First-principles data

According to SevenNet-l3i5 (machine-learned potential), trigonal NbTi₂O₆ (P312, #149) has a Voigt–Reuss–Hill shear modulus of 64.98 GPa, a Young's modulus E in the Hill approximation of 175.2 GPa, a C11 of 326.2 GPa, a C12 of 153.7 GPa, a C13 of 137.4 GPa and a C33 of 242.4 GPa.

According to DFT-PBEsol, TiRu3 (Pm-3m) (remark: doubtful) has a Voigt–Reuss–Hill shear modulus of 117.7 GPa, a Hill-averaged Poisson ratio of 0.312, a longitudinal sound speed in the polycrystalline material of 6.378 km s⁻¹, a S-wave velocity of the polycrystalline material of 3.334 km s⁻¹ and an elastic-constant Debye temperature T_D of 463.4 K.